{"formula": "HfSnPtS6", "sg": "P3m1", "case": "neutral Pt-on-Sn antisite, 36-atom cell", "xc": "HSE06+D3(BJ)", "calculated maximum gap around the Fermi energy [eV]": 1.529, "calculated highest occupied to lowest unoccupied eigenvalue gap [eV]": 1.529}